Computed values

Zr8Cu (I4/mmm), (100) facet, 18.9 Å slab
functional: EAM (force field)
E_surf: 1.46 J/m2

RhPt3 (I4/mmm), (100) facet, 5.8 Å slab
functional: r2SCAN+SOC
remark: doubtful: it includes the strain energy of another functional's geometry
E_surf: 2.18 J/m2

Pd6Zn2B (Fm-3m), (111) facet, 18.3 Å slab
functional: PBEsol
E_surf: 1.50 J/m2

BaRh2Sb (R-3m), (11-20) facet, 9.0 Å slab
functional: HSE06
remark: doubtful: it includes the strain energy of another functional's geometry
E_surf: 0.98 J/m2